Computed values

1. cubic Co4 Cu1 Ga1 S8 (110) surface (space group No. 216), outermost layer 2 S, subsurface 2 Co, from the bulk band edges: hybrid DFT (HSE06) ionisation energy 6.51 eV
2. orthorhombic ordered Ba0.25Sr0.75O (space group No. 65), lanthanum at the strontium position, site 2b at 0.5 0 0: hybrid DFT (HSE06) charge-state transition level (1+/0) referenced to the VBM 4.16 eV, charge-state transition level (1+/0) under the CBM 0.01 eV
3. 2H-WS2, silicon at the tungsten position: hybrid DFT (HSE06) zero-phonon transition energy for hole capture by the q = -2 defect 0.93 eV, lattice relaxation energy for hole capture by the -2 charge state 0.05 eV, PL peak position for radiative hole capture by the -2 charge state 0.88 eV, spectral width of the emission at T = 300 K (h⁺ capture, initial q = -2) 0.12 eV
4. ferroelectric orthorhombic HfO2, yttrium at the hafnium position: DFT (r2SCAN) (remark: the host may rearrange around Y_Hf(+1)) charge-state transition level (1+/0) referenced to the VBM -0.12 eV